Simulation summary

a regular Si-Si bond with added H and OH near the interface of SiO2 on Si0.5Ge0.5(001) strained to Si, 1.6 Å into the Si0.5Ge0.5 from interface 1 by HSE (remark: one site in one model; its depth differs with its charge) => net spin polarization N↑ − N↓ in charge state 0 0.00 μB
Si on Hf's site near the interface of monoclinic HfO2(001) on amorphous SiO2, site 0.4 Å inside monoclinic HfO2, counted from interface 2, coordinated to 7 O by HSE (remark: one site in one model) => net spin polarization N↑ − N↓ in charge state -1 1 μB, nearest-neighbour distance of the Si atom (Si–O), q = -1 1.584 Å, Q(Si) from IAO analysis, charge state -1 1.76 e, Hirshfeld spin on the main spin-bearing atom, Hf, q = -1 0.55 μB